Calculations on a neutral B vacancy in Y3Ni4B4C3 (I4/mmm) (site 4e at 0 0 0.14, B-rich) with r2SCAN yield a unrelaxed formation energy of 3.15 eV.
Calculations on a neutral vacant N site in ordered Hf0.5Ti0.5N (P4/mmm, no. 123) (1b lattice site, (x, y, z) = (0, 0, 0.5), N-rich chemical potential limit) with r2SCAN yield a unrelaxed formation energy of 3.26 eV and a change of net moment of 0.0 μB.
With r2SCAN, we obtain for a neutral vacant B site in MoCoB (Pnma, no. 62) (B-rich growth conditions) a unrelaxed formation energy of 2.99 eV.
Calculations on a neutral vacant Mg site in Mg8Rh4B (Fd-3m, no. 227) (Wyckoff position 48f (0.42, 0.12, 0.12), in the Mg-rich limit) with r2SCAN yield a unrelaxed formation energy of 2.23 eV and a change of net moment of 0.0 μB.
Calculations on a neutral Hg vacancy in β-HgS (F-43m) (Hg-rich) with r2SCAN+rVV10 yield a unrelaxed formation energy of 2.85 eV.
Calculations on a neutral vacant Al site in Sr8Al7 (P213, no. 198) (12b lattice site, (x, y, z) = (0.0, 0.33, 0.06), Al-rich chemical potential limit) with r2SCAN yield a unrelaxed formation energy of 1.23 eV and a change of net moment of -2.8 μB.
With r2SCAN+rVV10, we obtain for a neutral vacant Hg site in CuHg2AlSe4 (I-4, no. 82) (Wyckoff 2c, x = 0, y = 0.5, z = 0.25, mercury-rich) a unrelaxed formation energy of 1.67 eV and a change of net moment of 0.0 μB.
Calculations on a neutral vacant Ca site in CaNi2As2 (I4/mmm, no. 139) (Ca-rich growth conditions) with r2SCAN yield a unrelaxed formation energy of 3.29 eV and a change of net moment of 0.0 μB.
With r2SCAN, we obtain for a neutral vacant Y site in LaY7O12 (I212121, no. 24) (4a position, fractional coordinates 0.78, 0, 0.25, yttrium-rich environment) a unrelaxed formation energy of 15.62 eV and a change of net moment of 1 μB.
Calculations on a neutral vacant Y site in wakefieldite (yttrium vanadate) (Y-rich growth conditions) with r2SCAN yield a unrelaxed formation energy of 17.40 eV and a change of net moment of 1 μB.
Calculations on a neutral vacant vanadium site in Ti4VPd (C2/m, no. 12) (V-rich growth conditions) with r2SCAN yield a unrelaxed formation energy of 2.09 eV and a change of net moment of 3.9 μB.
With r2SCAN, we obtain for a neutral vacant Bi site in Sr2Bi2O2Se3 (C2/m, no. 12) (Bi-rich growth conditions) a unrelaxed formation energy of 4.70 eV.
Calculations on a neutral vacant O site in Ba2Nb5O9 (P4/mmm, no. 123) (2h position, fractional coordinates 0.5, 0.5, 0.16, under oxygen-rich conditions) with r2SCAN yield a unrelaxed formation energy of 6.55 eV and a change of net moment of 0.0 μB.
With r2SCAN, we obtain for a neutral Gd vacancy in Gd3NbO7 (C2221) (site 8c at 0.23 0.27 0.76, Gd-rich) a unrelaxed formation energy of 15.26 eV and a change of net moment of 6 μB.
With r2SCAN, we obtain for a neutral vacant Cu site in kiddcreekite (Cu6SnWS8) (Cu-rich growth conditions) a unrelaxed formation energy of 1.04 eV.
Calculations on a neutral vacant Fe site in Fe3Al13 (R3c, no. 161) (Fe-rich growth conditions) with r2SCAN yield a unrelaxed formation energy of 2.30 eV and a change of net moment of 0.0 μB.
Calculations on a neutral vacant Y site in Y3SbO7 (Cmcm, no. 63) (8g (0.23, 0.27, 0.25), yttrium-rich growth) with r2SCAN yield a unrelaxed formation energy of 15.89 eV and a change of net moment of 1 μB.
With r2SCAN, we obtain for a neutral Ba vacancy in Ba3Sc2O6 (I4/mmm) (site 4e at 0 0 0.18, Ba-rich) a unrelaxed formation energy of 9.40 eV.
Calculations on a neutral vacant F site in Bi7O5F11 (C2, no. 5) (Wyckoff 4c, x = 0.18, y = 0.24, z = 0.98, fluorine-rich) with r2SCAN yield a unrelaxed formation energy of 5.18 eV and a change of net moment of 1 μB.
Calculations on a neutral monovacancy in bcc elemental antimony (Sb-rich growth conditions) with r2SCAN+rVV10 yield a unrelaxed formation energy of -0.27 eV.
Calculations on a neutral O vacancy in gamma-Y2Si2O7 (P21/c) (site 2a at 0 0 0, O-rich) with r2SCAN yield a unrelaxed formation energy of 6.73 eV and a change of net moment of 0.0 μB.
Calculations on a neutral vacant Y site in Y6Ge3SeS2 (C2/m, no. 12) (under Y-rich conditions, 4i site with fractional coordinates 0.17, 0, 0.58) with r2SCAN yield a unrelaxed formation energy of 5.17 eV.
Calculations on a neutral vacant Sr site in Ba3Sr4O7 (Immm, no. 71) (under Sr-rich conditions, 4i site with fractional coordinates 0, 0, 0.43) with r2SCAN yield a unrelaxed formation energy of 9.22 eV.
With r2SCAN, we obtain for a neutral vacant Cr site in Cr2Al (I4/mmm, no. 139) (Cr-rich growth conditions) a unrelaxed formation energy of 1.99 eV and a change of net moment of 3.3 μB.
Calculations on a neutral vacant O site in Hf3NbO (Pm-3m, no. 221) (O-rich growth conditions) with r2SCAN yield a unrelaxed formation energy of 6.10 eV and a change of net moment of 0.0 μB.
Calculations on a neutral vacant Sn site in Zr3SnO8 (I-42m, no. 121) (Sn-rich growth conditions) with r2SCAN (remark: Another defect let the crystal relax to a form that is 2 meV per atom lower, so the crystal is unstable at 0 K) yield a unrelaxed formation energy of 11.52 eV and a change of net moment of 2 μB.
With r2SCAN, we obtain for a neutral vacant Fe site in MgCu2-type ZrFe2 (Fe-rich growth conditions) a unrelaxed formation energy of 3.04 eV and a change of net moment of -3.1 μB.
With r2SCAN, we obtain for a neutral vacant Al site in inverse perovskite Sc3AlN (Al-rich growth conditions) a unrelaxed formation energy of 4.13 eV.
With r2SCAN, we obtain for a neutral Zn vacancy in LiNbO3-type ZnTiO3 (R3c) (Zn-rich) a unrelaxed formation energy of 6.97 eV.
Calculations on a neutral vacant Ge site in Cu8Ge (I4/mmm, no. 139) (Ge-rich growth conditions) with r2SCAN yield a unrelaxed formation energy of 1.03 eV and a change of net moment of 0.0 μB.
Calculations on a neutral vacant Sr site in Sr11Mg2Si10 (C2/m, no. 12) (2a position, fractional coordinates 0, 0, 0, strontium-rich environment) with r2SCAN yield a unrelaxed formation energy of 2.02 eV and a change of net moment of 0.0 μB.
Calculations on a neutral vacant Pd site in ZrAl3-type MnPd3 (4e site (0, 0, 0.37), under Pd-rich conditions) with r2SCAN yield a unrelaxed formation energy of 1.52 eV and a change of net moment of 0.6 μB.